With PW91, we obtain for Pb₄Zn (space group Ccce, #68) (remark: doubtful) an electronic density of states near the Fermi level (within about 0.4 eV) of 0.442 states/eV per atom.
Calculations on MnP-type GeRh with PBEsol yield an electronic density of states near the Fermi level (within about 0.4 eV) of 0.422 states/eV per atom.
Calculations on Ge₂NiPt (space group Pmn2₁, #31) with r2SCAN+rVV10 yield an electronic density of states near the Fermi level (within about 0.4 eV) of 0.318 states/eV per atom.
With PBEsol, we obtain for NbS₃TeW (space group P3m1, #156) ((2,2) superlattice) (remark: doubtful) an electronic density of states near the Fermi level (within about 0.4 eV) of 0.444 states/eV per atom.